Calculated properties

According to optB88-vdW, Al substituting for Ga in A15 Nb3Ga in Pm-3n (25% Al) has a mean density of states in a window of roughly ±0.4 eV centred on E$_{F}$ of 1.264 states/eV per atom. According to PBE+D3(BJ), a 2D form of Sb$_{2}$Se$_{3}$ (antimony triselenide) in Pnma (2 layers) has a calculated band gap of 0.7 eV. Experimentally, bulk Sb2Se3 (Pnma) has a band gap of 1.18 eV (298 K). At the DFT-LDA level, the (001) surface plane of Ni (nickel) (8.7 Å film) shows a work function φ of 5.3 eV. In the lab, it shows a work function of 5.22 eV ((001) face). According to DFT-LDA, the (100) surface of HfTi2 in C2/m (21.2 Å film) has a work function φ of 3.1 eV.